r2SCAN+rVV10 predicts that monoclinic As3 Se4 in C2/m, No. 12 (remark: elastically unstable) has a C44 of 10.4 GPa, a C55 of 25.6 GPa, a C66 of -17.2 GPa, a C15 of -11.9 GPa, a C25 of 13.8 GPa and a C35 of -2.4 GPa.
r²SCAN gives tetragonal Bi2 Cl1 Gd1 O4 in P4/mmm, No. 123 a m*_DOS (electrons) of 0.31 mₑ, a conduction-band effective DOS at room temperature of 4.2e+18 per cm³, an energy separation to the next conduction band of the same spin of 2.27 eV, a hole effective mass of 1.2 mₑ, a m*_DOS,h of 2.6 mₑ and an effective density of states for holes at room temperature of 1.1e+20 per cm³.